SrPdO3 (space group P6_3/mmc), on the lattice of BaPdO3 by DFT (PBEsol) → theoretical minimum direct energy gap 1.606 eV
Sc2InSe4Cl (space group C2/m) by PET-OMat-S (machine-learned potential) → mean atomic volume 22.5 Å3/atom
Pt2Ge3 (space group P6_3/mmc), on the lattice of Pt2Si3 by DFT (PBEsol) → DOS within ~0.2 eV of E_F 0.319 states/eV per atom
Zr2Sn3S2Se8 (space group P3m1) by r2SCAN+D3(BJ) → ΔE_f -0.93 eV/atom
Na3VSe4 (space group Immm) by DFT (r2SCAN) → CBM effective mass 1.56 m_0
Hf2AlC (space group P63/mmc), on the lattice of Ta2AlC by DFT (PBEsol) → C33 390.1 GPa, C44 151.5 GPa, Poisson's ratio (Hill) 0.262, v_L (polycrystal) 6.038 km s⁻¹, transverse sound velocity v_t of the polycrystalline aggregate 3.430 km s⁻¹, Θ_D (elastic) 469.8 K
Cd2SeTe (space group R3m) by OFR2 → mean atomic volume 31.1 Å3/atom
γ-SeO2 (space group Pmc2_1), -3% biaxial strain in the (001) plane by r2SCAN+D3(BJ) → theoretical minimum direct energy gap 4.306 eV
ZrHfCu (space group I4mm) by DFT (r2SCAN) → D_calc 9.767 g/cm³, mean nearest-neighbour (NN) spacing 2.822 Å, a-axis length 3.180 Å, cell length c 11.21 Å, closest interatomic contact involving copper 2.780 Å
RuO2 (space group C2/m), +0.5% biaxial strain in the (001) plane by GFN1-xTB (tight binding) → energy difference ΔE with respect to the unstrained lattice 0.396 meV atom⁻¹, average in-plane stress (tensile positive) 0.981 GPa
MnCo2Mg3 (space group P4/mmm) by DFT (PBEsol) → ΔE_f 0.33 eV/atom
Sc6CoNi (space group Pmmm) by PET-OMat-S (machine-learned potential) → ΔE_f -0.17 eV/atom
cubic CdS (space group F-43m), +2.25% shear strain between [110] and [001] by hybrid DFT (HSE06) → theoretical minimum direct energy gap 2.050 eV, harmonic mean of the directional hole effective masses 0.369 m_0, energy difference ΔE with respect to the unstrained lattice 1.132 meV atom⁻¹, shear stress component 0.624 GPa [expt.: unstrained CdS (sphalerite, F-43m): band gap = 2.4 eV; unstrained CdS (wurtzite, zincblende): hole mass = 0.8 m_e (300 K)]
Pb2HfSnO6 (space group Fm-3m) by MS1 → theoretical minimum direct energy gap 2.845 eV
InCr4NiSe8 (space group F-43m) by DFT (PBEsol) (remark: doubtful) → ΔE_f -0.44 eV/atom
CuZn2P2O8 (space group P-1), -3.6% biaxial strain in the (100) plane by PBEsol+U → largest atomic spin magnetic moment 0.705 μ_B
TiFePtNi (space group P4mm) by DFT (PBEsol) → DOS within ~0.2 eV of E_F 0.812 states/eV per atom, mean Fermi speed 2.893 10⁵ m/s, spin polarization P close to the Fermi level -63.07 %, largest atomic spin magnetic moment 2.515 μ_B
Ba2VInAl2S8 (space group P-42m) by hybrid DFT (HSE06) → mean atomic volume 27.2 Å3/atom
ScCo3B2 (space group P6/mmm), +2.25% shear strain between [11-20] and [0001] by DFT (PBEsol) → DOS within ~0.2 eV of E_F 0.521 states/eV per atom, energy difference ΔE with respect to the unstrained lattice 2.537 meV atom⁻¹, shear stress component 3.610 GPa
Ti2Nb2CoAl7 (space group Imm2) by MS0 → net magnetic moment μ 0.13 μ_B/atom
Ta2MnCuPt12 (space group I4/mmm), +0.5% biaxial strain in the (001) plane by DFT (PBEsol) → a-axis length 5.573 Å, cell length c 15.40 Å, D_calc 19.59 g/cm³, mean nearest-neighbour (NN) spacing 2.740 Å, d_min(Cu–first shell) 2.756 Å, largest Cu–ligand distance in the first coordination shell 2.786 Å
delafossite LaCuO2 (space group R-3m), +1.6% biaxial strain in the (10-10) plane by hybrid DFT (HSE06) → theoretical minimum direct energy gap 4.005 eV, energy difference ΔE with respect to the unstrained lattice 5.535 meV atom⁻¹, average in-plane stress (tensile positive) 3.020 GPa
Mg2Cd3S3Se2 (space group Imm2), +1% uniaxial strain along [001] by hybrid DFT (HSE06) → a-axis length 4.163 Å, b lattice parameter 4.171 Å, cell length c 29.61 Å, D_calc 4.134 g/cm³, mean nearest-neighbour (NN) spacing 2.531 Å, d_min(Cd–first shell) 2.556 Å
Sn4Te5S (space group C2/m) by DFT (PBEsol) → DOS within ~0.2 eV of E_F 0.391 states/eV per atom
BaCuGe2 (space group R-3m) by DFT (r2SCAN) → mean atomic volume 22.9 Å3/atom
Ti3Ag3Ir2 (space group R-3m) by DFT (r2SCAN) → D_calc 11.14 g/cm³, mean nearest-neighbour (NN) spacing 2.813 Å, a-axis length 5.655 Å, cell length c 13.75 Å, mean distance d_avg of the 12 nearest atoms from the Ir site 2.821 Å
GaTlBi2 (space group Ama2) by hybrid DFT (HSE06) → theoretical energy gap 0.00 eV
IrAu3 (space group Pm-3m) by SOGGA → lowest zone-centre optic mode frequency (negative when imaginary) 102.9 1/cm
TaGe2 (space group C2/m) by revTPSS → DOS within ~0.2 eV of E_F 0.543 states/eV per atom
Mg2Zn2S3Te (space group R3m) by DFT (PBEsol) → C33 110.5 GPa, C44 9.17 GPa, Poisson's ratio (Hill) 0.363, v_L (polycrystal) 4.708 km s⁻¹, transverse sound velocity v_t of the polycrystalline aggregate 2.186 km s⁻¹, Θ_D (elastic) 257.5 K
In2BiSe (space group R-3m) by DFT (PBEsol) → mean Fermi speed 9.026 10⁵ m/s
CaVCrB6 (space group Imm2), -1.6% biaxial strain in the (001) plane by DFT (r2SCAN) → DOS within ~0.2 eV of E_F 0.360 states/eV per atom, energy difference ΔE with respect to the unstrained lattice 6.898 meV atom⁻¹, average in-plane stress (tensile positive) -7.544 GPa